Computed values

## unmodified tungsten (110), ordered monolayer of the carboxylic acid C12H24O3 (R-COOH → RCOO* + ½ H2, R = 11-hydroxyundecyl), 3.54 molecules per square nanometre, with 1 in the computational cell
optB88-vdW on rev-vdW-DF2 geometries results
remark: not checked against measurements; a carboxylate has bent over, and binds through its carbon too
ΔE_rxn per molecule (vs uncoated surface + gas, negative if favourable): -3.58 eV